Computed values

crystal, symmetry, system, theory, remark, result
Sc4BiAs2, P21/m, "neutral Sc vacancy (3-fold site), 28-atom cell, from the pure elements", HSE06, doubtful: it includes the strain energy of another functional's geometry, formation energy 2.3 eV
Ac2SiBr2, #164, -, HSE06+D3(BJ), -, theoretical smallest direct gap 0.893 eV
Sc3C, #166, -, MACE-MPA-0 (machine-learned potential), -, isotropic shear modulus μ (Hill approximation) 31.70 GPa; VRH Young's modulus 81.06 GPa; elastic stiffness coefficient c11 155.8 GPa; elastic stiffness coefficient c12 45.03 GPa; elastic stiffness coefficient c13 26.09 GPa; elastic stiffness coefficient c33 78.73 GPa
In3Al3P5As, #1, "Si on the In site (Si(In)) (site 2 of 3), 1 in every 6 substituted", r2SCAN, -, "unit cell dimension a 4.004 Å; b lattice parameter 6.998 Å; c 10.55 Å; ⟨dNN⟩ (dopant site, 4-fold coordination) 2.356 Å; atomic volume change ΔΩ/Ω0 -2.454 %"
CaNiPN, P4/nmm, "(100) surface, 7.2 Å film", r2SCAN, -, surface formation energy 1.4 J/m^2
Na2AcSbTe4, #10, "Se on the Te site (Se(Te)) (next to 1 Ac, 3 Na and 2 Sb), 1 in every 16 substituted", HSE06, -, theoretical largest gap near EF 1.237 eV; theoretical occupied-unoccupied gap 1.237 eV
CaAs2, Pnma, "(001) surface, 15.5 Å film", SevenNet-0 (machine-learned potential), -, surface formation energy 0.5 J/m^2
Pt2Si, #189, "Ni on the Pt site (Ni(Pt)) (11-fold site), 8.33% Ni doping", optB88-vdW, -, density of electronic states g(E) within roughly 0.4 eV on either side of the Fermi level 0.221 states/eV per atom
pyroxene-type BiGaO3, -, -, HISS, -, theoretical smallest direct gap 3.779 eV
SrSiO3, #221, "Ir on the Si site (Ir(Si)), 1 in every 8 substituted", r2SCAN+D3(BJ)-ATM, -, net μ_spin per cell 1 Bohr magnetons
Hf5Ru4Zn, #123, "(110) surface plane, 9.1 Å thick", r2SCAN, -, work function φ 4.4 eV
SrMn2F6, #162, "(10-11) surface plane, 10.5 Å thick", HISS, -, ionization energy 7.3 eV
ordered InSe0.5S0.5, #186, -, r2SCAN+D3(BJ), -, unit cell dimension a 3.949 Å; c 33.16 Å; mass density 5.053 g/cm3; average nearest-neighbor distance 2.582 Å; mean interlayer spacing ⟨d⟩ 8.291 Å
CoSnPb, P4/mbm, -, r2SCAN, -, volume per atom 19 A^3/atom
Rb2TeBr6, I4/m, "(101) surface, 18.6 Å film", HSEsol, -, E_vac − E_CBM 3.7 eV
2H-NbSe2, -, "W on the Nb site (W(Nb)), 1 in every 8 substituted", r2SCAN+rVV10, -, substitutional energy 1.1 eV
LaCu2GeSi, I4mm, "As substituting for Si, 1 in 5", r2SCAN+SOC, -, density of electronic states g(E) within roughly 0.4 eV on either side of the Fermi level 0.237 states/eV per atom
GaAlSe3, Cmc21, "sheet, 2 layers", HISS+SOC, -, theoretical band-gap energy 3.1 eV
Rh2AlGa, P21, -, PBEsol+DMFT, -, largest local d moment surviving at long times in the paramagnet 0.052 Bohr magnetons; max. instantaneous d moment 1.155 Bohr magnetons; quasiparticle mass renormalization 1.093
Na2YScSe4, #10, "neutral vacancy on the Y sublattice (V(Y)), relative to the pure elements, supercell of 32 atoms", HSE06, doubtful: it includes the strain energy of another functional's geometry, formation energy 9.5 eV
Sr2Ir2GaGe, #99, "Zn on the Ge site (Zn(Ge)), 1 in every 4 substituted", PET-MAD-S 1.6 (machine-learned potential), -, substitutional energy 1.2 eV
IrSiTe, #14, "(100) surface plane, 17.3 Å thick", WC, -, theoretical band-gap energy 0.5 eV
RaNaAgSiS4, #5, -, PET-MAD-S 1.6 (machine-learned potential), -, volume per atom 25 A^3/atom
PdSe2, #205, "Ni on the Pd site (Ni(Pd)), 1 in every 8 substituted", r2SCAN, -, "unit cell dimension a 6.199 Å; ⟨dNN⟩ (dopant site, 6-fold coordination) 2.493 Å; atomic volume change ΔΩ/Ω0 -1.835 %"